First-principles data

Within PBEsol, the point defect Re$_{\mathrm{Co}}$ in Co$_3$Si (P6$_3$/mmc, No. 194) (1 of 18 replaced) is found to have a DOS within ~0.4 eV of E$_F$ of 1.272 states/eV per atom.